DFT results

We ran ωB97M-V//ωB97X-D3(BJ) on gaseous AlO2 (name: aluminium dioxide) and found that its O 2p component of the MO emptied upon vertical ionization is 89 %, its Al 3p component of the MO emptied upon vertical ionization is 9 % and its RMS radius of the vertically ionized orbital is 1.1 Å.

We ran ωB97M-V//ωB97X-D3(BJ) on gaseous Zr(OMe)4 (name: tetramethoxozirconium) and found that its O 2p component of the MO emptied upon vertical ionization is 79 %, its H 1s component of the MO emptied upon vertical ionization is 14 %, its C 2p component of the MO emptied upon vertical ionization is 6 % and its RMS radius of the vertically ionized orbital is 2.4 Å.

We ran ωB97M-V//ωB97X-D3(BJ) on gaseous PtO(OH)2 (name: dihydroxooxoplatinum) and found that its O 2p component of the MO emptied upon vertical ionization is 71 %, its Pt 5d component of the MO emptied upon vertical ionization is 27 % and its RMS radius of the vertically ionized orbital is 1.3 Å.

When gaseous WF5(OH) (name: pentafluoro(hydroxo)tungsten) is calculated with ωB97M-V//ωB97X-D3(BJ), the O 2p component of the MO emptied upon vertical ionization is 74 %, the F 2p component of the MO emptied upon vertical ionization is 23 % and the RMS radius of the vertically ionized orbital is 1.4 Å.

When gaseous ClO (name: chlorine monoxide) is calculated with ωB97M-V//ωB97X-D3(BJ), the O 2p component of the MO emptied upon vertical ionization is 59 %, the Cl 3p component of the MO emptied upon vertical ionization is 40 % and the RMS radius of the vertically ionized orbital is 1.3 Å.

When gaseous GaH2(OMe) (name: dihydrido(methoxo)gallium) is calculated with ωB97M-V//ωB97X-D3(BJ), the O 2p component of the MO emptied upon vertical ionization is 72 %, the H 1s component of the MO emptied upon vertical ionization is 14 %, the C 2p component of the MO emptied upon vertical ionization is 6 %, the Ga 4p component of the MO emptied upon vertical ionization is 5 % and the RMS radius of the vertically ionized orbital is 1.3 Å.

When gaseous SnH(OMe)3 (name: hydridotrimethoxotin) is calculated with ωB97M-V//ωB97X-D3(BJ), the O 2p component of the MO emptied upon vertical ionization is 77 %, the H 1s component of the MO emptied upon vertical ionization is 14 %, the C 2p component of the MO emptied upon vertical ionization is 6 % and the RMS radius of the vertically ionized orbital is 2.0 Å.

When gaseous GeMe3(OiPr) (name: isopropoxytrimethylgermane) is calculated with ωB97M-V//ωB97X-D3(BJ), the O 2p component of the MO emptied upon vertical ionization is 61 %, the C 2p component of the MO emptied upon vertical ionization is 30 % and the RMS radius of the vertically ionized orbital is 1.8 Å.

When gaseous SrO (name: strontium monoxide) is calculated with ωB97M-V//ωB97X-D3(BJ), the O 2p component of the MO emptied upon vertical ionization is 83 %, the fraction of the vertically ionized orbital outside the occupied free-atom shells is 12 % and the RMS radius of the vertically ionized orbital is 1.4 Å.

When gaseous SiH3(OEt) (name: ethoxysilane) is calculated with ωB97M-V//ωB97X-D3(BJ), the O 2p component of the MO emptied upon vertical ionization is 59 %, the H 1s component of the MO emptied upon vertical ionization is 32 %, the C 2p component of the MO emptied upon vertical ionization is 6 % and the RMS radius of the vertically ionized orbital is 1.6 Å.

We ran ωB97M-V//ωB97X-D3(BJ) on gaseous MoO2FCl (name: chlorofluorodioxomolybdenum) and found that its O 2p component of the MO emptied upon vertical ionization is 96 % and its RMS radius of the vertically ionized orbital is 1.6 Å.

When gaseous HfF4(thf) (name: tetrafluoro(tetrahydrofuran)hafnium) is calculated with ωB97M-V//ωB97X-D3(BJ), the O 2p component of the MO emptied upon vertical ionization is 60 %, the H 1s component of the MO emptied upon vertical ionization is 22 %, the C 2p component of the MO emptied upon vertical ionization is 14 % and the RMS radius of the vertically ionized orbital is 1.6 Å.

We ran ωB97M-V//ωB97X-D3(BJ) on gaseous SnMe3(OMe) (name: methoxotrimethyltin) and found that its O 2p component of the MO emptied upon vertical ionization is 64 %, its C 2p component of the MO emptied upon vertical ionization is 21 %, its H 1s component of the MO emptied upon vertical ionization is 11 % and its RMS radius of the vertically ionized orbital is 1.8 Å.

When gaseous SO2F (name: fluorodioxosulfur) is calculated with ωB97M-V//ωB97X-D3(BJ), the O 2p component of the MO emptied upon vertical ionization is 49 %, the S 3s component of the MO emptied upon vertical ionization is 18 %, the S 3p component of the MO emptied upon vertical ionization is 18 %, the F 2p component of the MO emptied upon vertical ionization is 9 %, the fraction of the vertically ionized orbital outside the occupied free-atom shells is 7 % and the RMS radius of the vertically ionized orbital is 1.5 Å.

We ran ωB97M-V//ωB97X-D3(BJ) on gaseous Zr(OtBu)4 (name: tetrakis(tert-butoxo)zirconium) and found that its O 2p component of the MO emptied upon vertical ionization is 73 %, its C 2p component of the MO emptied upon vertical ionization is 20 % and its RMS radius of the vertically ionized orbital is 2.5 Å.

When gaseous ZnH(OtBu) (name: (tert-butoxo)hydridozinc) is calculated with ωB97M-V//ωB97X-D3(BJ), the O 2p component of the MO emptied upon vertical ionization is 72 %, the C 2p component of the MO emptied upon vertical ionization is 18 % and the RMS radius of the vertically ionized orbital is 1.4 Å.

We ran ωB97M-V//ωB97X-D3(BJ) on gaseous SnCl3(OiPr) (name: trichloro(isopropoxo)tin) and found that its O 2p component of the MO emptied upon vertical ionization is 66 %, its C 2p component of the MO emptied upon vertical ionization is 15 %, its H 1s component of the MO emptied upon vertical ionization is 11 % and its RMS radius of the vertically ionized orbital is 1.5 Å.

When gaseous SnMe3(OCH2CF3) (name: trimethyl(2,2,2-trifluoroethoxo)tin) is calculated with ωB97M-V//ωB97X-D3(BJ), the O 2p component of the MO emptied upon vertical ionization is 47 %, the C 2p component of the MO emptied upon vertical ionization is 36 %, the H 1s component of the MO emptied upon vertical ionization is 5 % and the RMS radius of the vertically ionized orbital is 2.1 Å.

When gaseous Pd(OH)2 (name: dihydroxopalladium) is calculated with ωB97M-V//ωB97X-D3(BJ) (remark: spin-contaminated), the O 2p component of the MO emptied upon vertical ionization is 76 %, the Pd 4d component of the MO emptied upon vertical ionization is 22 % and the RMS radius of the vertically ionized orbital is 1.3 Å.

When gaseous MgH(OEt) (name: ethoxohydridomagnesium) is calculated with ωB97M-V//ωB97X-D3(BJ), the O 2p component of the MO emptied upon vertical ionization is 72 %, the H 1s component of the MO emptied upon vertical ionization is 18 %, the C 2p component of the MO emptied upon vertical ionization is 7 % and the RMS radius of the vertically ionized orbital is 1.3 Å.

When gaseous AlOI (name: iodooxoaluminium) is calculated with ωB97M-V//ωB97X-D3(BJ), the O 2p component of the MO emptied upon vertical ionization is 86 %, the Al 3p component of the MO emptied upon vertical ionization is 9 % and the RMS radius of the vertically ionized orbital is 1.1 Å.

We ran ωB97M-V//ωB97X-D3(BJ) on gaseous MeCHO (name: acetaldehyde) and found that its O 2p component of the MO emptied upon vertical ionization is 72 %, its H 1s component of the MO emptied upon vertical ionization is 13 %, its C 2p component of the MO emptied upon vertical ionization is 12 % and its RMS radius of the vertically ionized orbital is 1.3 Å.

We ran ωB97M-V//ωB97X-D3(BJ) on gaseous butyrolactone (name: γ-butyrolactone) and found that its O 2p component of the MO emptied upon vertical ionization is 80 %, its C 2p component of the MO emptied upon vertical ionization is 15 % and its RMS radius of the vertically ionized orbital is 1.5 Å.

When gaseous P(OEt)3 (name: triethoxyphosphine) is calculated with ωB97M-V//ωB97X-D3(BJ), the O 2p component of the MO emptied upon vertical ionization is 40 %, the P 3p component of the MO emptied upon vertical ionization is 30 %, the P 3s component of the MO emptied upon vertical ionization is 19 %, the C 2p component of the MO emptied upon vertical ionization is 4 % and the RMS radius of the vertically ionized orbital is 1.7 Å.

We ran ωB97M-V//ωB97X-D3(BJ) on gaseous TeO2 (name: tellurium dioxide) and found that its O 2p component of the MO emptied upon vertical ionization is 90 %, its Te 5s component of the MO emptied upon vertical ionization is 4 % and its RMS radius of the vertically ionized orbital is 1.4 Å.

We ran ωB97M-V//ωB97X-D3(BJ) on gaseous COF2 (name: carbonyl fluoride) and found that its O 2p component of the MO emptied upon vertical ionization is 80 %, its F 2p component of the MO emptied upon vertical ionization is 16 % and its RMS radius of the vertically ionized orbital is 1.1 Å.

When gaseous C6F12O (name: perfluoro(2-methyl-3-pentanone)) is calculated with ωB97M-V//ωB97X-D3(BJ), the O 2p component of the MO emptied upon vertical ionization is 54 %, the C 2p component of the MO emptied upon vertical ionization is 24 %, the F 2p component of the MO emptied upon vertical ionization is 16 % and the RMS radius of the vertically ionized orbital is 1.7 Å.

When gaseous Sn(OtBu)2 (name: bis(tert-butoxo)tin) is calculated with ωB97M-V//ωB97X-D3(BJ), the O 2p component of the MO emptied upon vertical ionization is 44 %, the Sn 5s component of the MO emptied upon vertical ionization is 20 %, the Sn 5p component of the MO emptied upon vertical ionization is 17 %, the C 2p component of the MO emptied upon vertical ionization is 12 % and the RMS radius of the vertically ionized orbital is 2.1 Å.

We ran ωB97M-V//ωB97X-D3(BJ) on gaseous MnO (name: manganese monoxide) (remark: spin-contaminated) and found that its O 2p component of the MO emptied upon vertical ionization is 84 %, its Mn 3d component of the MO emptied upon vertical ionization is 10 %, its fraction of the vertically ionized orbital outside the occupied free-atom shells is 6 % and its RMS radius of the vertically ionized orbital is 1.2 Å.

We ran ωB97M-V//ωB97X-D3(BJ) on gaseous ZnMe(OtBu) (name: (tert-butoxo)(methyl)zinc) and found that its O 2p component of the MO emptied upon vertical ionization is 73 %, its C 2p component of the MO emptied upon vertical ionization is 17 % and its RMS radius of the vertically ionized orbital is 1.4 Å.

When gaseous nPrCHO (name: butanal) is calculated with ωB97M-V//ωB97X-D3(BJ), the O 2p component of the MO emptied upon vertical ionization is 68 %, the C 2p component of the MO emptied upon vertical ionization is 16 %, the H 1s component of the MO emptied upon vertical ionization is 14 % and the RMS radius of the vertically ionized orbital is 1.4 Å.

We ran ωB97M-V//ωB97X-D3(BJ) on gaseous BMe(OH)2 (name: dihydroxy(methyl)borane) and found that its O 2p component of the MO emptied upon vertical ionization is 63 %, its C 2p component of the MO emptied upon vertical ionization is 24 %, its H 1s component of the MO emptied upon vertical ionization is 4 % and its RMS radius of the vertically ionized orbital is 1.6 Å.